formula & space group & method & formation energy per atom [eV atom⁻¹] & experimental value \\
\hline
TaNbN$_{2}$ & Pm & r²SCAN & -1.35 & - \\
ThTe$_{2}$O$_{6}$ & Pbcn & r²SCAN+rVV10 & -2.13 & - \\
La$_{3}$Ag & Pm$\bar{3}$m & r²SCAN+rVV10 & 0.01 & - \\
Te3Se3 & R-3 & r²SCAN+rVV10 & 0.01 & - \\
CaSn$_{2}$(OH)$_{6}$ & R$\bar{3}$ & r²SCAN & -1.43 & - \\
Ba$_{7}$Ir$_{6}$O$_{19}$ & C2/m & r²SCAN & -1.90 & - \\
CaMg$_{8}$B$_{12}$O$_{3}$ & P3m1 & r²SCAN & -0.86 & - \\
Ta10Ga5GeC2 & P1 & r²SCAN & -0.26 & - \\
HfZr$_{3}$Tl$_{2}$C$_{2}$ & P3m1 & r²SCAN & -0.75 & - \\
RbAg$_{2}$TaTe$_{4}$ & Pna2$_{1}$ & r²SCAN & -0.53 & - \\
CrTi$_{3}$O$_{3}$N$_{3}$ & R3 & r²SCAN & -2.18 & - \\
fergusonite YNbO$_{4}$ & - & HSE & -3.30 & - \\
NbAl$_{4}$ & Cmcm & r²SCAN & -0.28 & - \\
GaVO$_{4}$ & Cmcm & r²SCAN+U & -2.26 & - \\
Nb$_{2}$O$_{3}$ & C2/c & r²SCAN & -2.55 & - \\
LiZr2Rh2AgSn2 & R3m & r²SCAN+rVV10 & -0.65 & - \\
AlC$_{6}$As & P6$_{3}$mc & r²SCAN & 0.98 & - \\
Sr$_{2}$HgGe & Fm$\bar{3}$m & r²SCAN & -0.65 & - \\
half-Heusler LuPtSb & F$\bar{4}$3m & r²SCAN+rVV10 & -0.68 & - \\
W$_{2}$N & P6$_{3}$/mmc & r²SCAN & -0.25 & W2N (face centred cubic, Fm-3m): formation enthalpy -71 kJ/mol \\
Pb$_{3}$As$_{2}$ & R$\bar{3}$m & optB86b-vdW & -0.03 & - \\
LiBaIrF$_{6}$ & P2$_{1}$/c & r²SCAN & -2.83 & - \\
CuBe$_{4}$O$_{5}$ & P$\bar{4}$m2 & r²SCAN+U & -2.58 & - \\
ThZnSbN & P4/nmm & r²SCAN & -1.18 & - \\
orthorhombic CuTa2O6 & Pmmm & r²SCAN+U & -2.67 & - \\
BaZn$_{2}$Se$_{3}$ & Pmn2$_{1}$ & r²SCAN+rVV10 & -1.22 & - \\
Ti$_{12}$Ir$_{2}$PtSi & Fm$\bar{3}$ & r²SCAN & -0.60 & - \\
Be2Nb2O7 & C2/c & HSE & -2.65 & - \\
Na$_{2}$NiBeGa$_{4}$As$_{3}$ & R3m & r²SCAN & -0.43 & - \\
ScSbSe & P4/nmm & r²SCAN & -1.24 & - \\
BiGaO3 & R3c & r²SCAN+U & -1.74 & - \\
CsInO$_{2}$ & Pna2$_{1}$ & r²SCAN+rVV10 & -1.72 & - \\